Computed values

With DFT (LDA), we obtain for a neutral Ga interstitial in Sr2IrCu3Ga4 (P-4m2) (30-atom cell) an electronic density of states near the Fermi level (within about 0.4 eV) of 0.435 states/eV per atom.
Calculations on RhCu3Ga3 (P6_3/m) with DFT-r2SCAN yield an electronic density of states near the Fermi level (within about 0.4 eV) of 0.346 states/eV per atom.
With DFT (LDA), we obtain for the point defect Sn_Te in PtTe2 (platinum ditelluride) (P-3m1) (8.33% Sn) an electronic density of states near the Fermi level (within about 0.4 eV) of 0.382 states/eV per atom.
Calculations on Sc10SbAs7Se2 (Pm) with BEEF-vdW yield an electronic density of states near the Fermi level (within about 0.4 eV) of 0.291 states/eV per atom.